Formula  System  Theory  Remark  Result
bare C54-TiSi2(001)  Zr atom (bonded to 3 N and 5 C, and to Si of the surface) of intact adsorbed ZrCp(NMe2)3, coverage 0.64 per nm²  PBEsol ΔSCF on r²SCAN+rVV10 geometries  not checked against measurements; the thin slab distorts; the surface is metastable, as it has a lower form; at best metastable, as a reacted form is lower; less sure for a transition metal in a compound  core-level Zr 3d5/2 binding-energy shift (relative to Zr bonded to 3 N and 5 C in gaseous ZrCp(NMe2)3, after adding the adsorbate-free surface's work function) -0.52 eV
bare monoclinic ZrO2(-111)  surface Zr atom (bonded to 6 O, and to O of the adsorbate; 1.4 Å below the adsorbate-free surface's top heavy atom) beside reacted SiMe3(OMe) (split into C3H9Si (on O) and CH3O (on Zr)), coverage 0.75 per nm²  r²SCAN ΔSCF on r²SCAN+rVV10 geometries  its lab check passed, but had no case like this; other products may be lower; less sure for a transition metal in a compound  ΔBE(Zr 3d5/2) vs. the substrate peak 0.02 eV; initial-state term of ΔE$_B$(Zr 3d5/2) relative to the substrate line -0.04 eV; final-state contribution to the Zr 3d5/2 core-level shift relative to the substrate peak 0.06 eV
bare W(110) slab  Zr atom (bonded to 4 N) of intact adsorbed Zr(NMe2)4, adsorption density 0.88 nm⁻²  PBEsol ΔSCF on r²SCAN+rVV10 geometries  not checked against measurements; at best metastable, as a reacted form is lower; less sure for a transition metal in a compound  core-level Zr 3d5/2 binding-energy shift (relative to Zr bonded to 4 N in gaseous Zr(NMe2)4, after adding the adsorbate-free surface's work function) -0.43 eV
bare monoclinic HfO2(-111)  Zr atom (bonded to 3 N and 5 C, and to 2 O of the surface) of intact adsorbed ZrCp(NMe2)3, coverage 0.76 per nm²  r²SCAN ΔSCF on r²SCAN+rVV10 geometries  not checked against measurements; less sure for a transition metal in a compound  Zr 3d5/2 core-level shift (CLS) vs. gas-phase CpZr(NMe2)3 Zr bonded to 3 N and 5 C 0.76 eV; initial-state part of the Zr 3d5/2 shift (relative to Zr bonded to 3 N and 5 C in gaseous ZrCp(NMe2)3) 1.78 eV; final-state (screening) part of the Zr 3d5/2 shift (relative to Zr bonded to 3 N and 5 C in gaseous ZrCp(NMe2)3) -1.02 eV
hydroxylated hexagonal La2O3(0001), with 10.0 OH per nm²  Zr atom (in C6H16N2Zr; bonded to 2 N, and to 3 O of the surface) of the adsorbed product of the step O-H* + O-Zr(NEtMe)3* → (O)2Zr(NEtMe)2* + HNEtMe (earlier: Zr(NEtMe)4 binds at O-H and loses NEtMe as HNEtMe), coverage 0.83 per nm²  HSE06 ΔSCF on r²SCAN+rVV10 geometries  not checked against measurements; one of several forms of this termination; the surface is metastable, as it has a lower form; the product may have lower forms; a little less sure, as it converged slowly; less sure for a transition metal in a compound  core-level Zr 3d5/2 binding-energy shift (relative to Zr bonded to 4 N in gaseous Zr(NEtMe)4) -1.47 eV
hydroxylated α-Al2O3(0001), with 15.3 bridging OH per nm²  Zr atom (in C9H24N3Zr; bonded to 3 N, and to 3 O of the surface) of the adsorbed product of the step O-H* + Zr(NEtMe)4 → O-Zr(NEtMe)3* + HNEtMe, coverage 0.73 per nm²  PBEsol ΔSCF on r²SCAN+rVV10 geometries  not checked against measurements; the product may have lower forms; less sure for a transition metal in a compound  core-level Zr 3d5/2 binding-energy shift (relative to Zr bonded to 4 N in gaseous Zr(NEtMe)4) -0.77 eV